A substitutional Ir impurity at the C site (Ir$_{\mathrm{C}}$) in 3C-SiC (charge +1) was studied in PBEsol (remark: from a small supercell, whose images affect the defect strongly), where its distance from Ir to Si (the 4 nearest Si) equals 2.19 Å and its stretching force constant between Ir and Si (the 4 nearest Si) equals 19.4 eV/Å².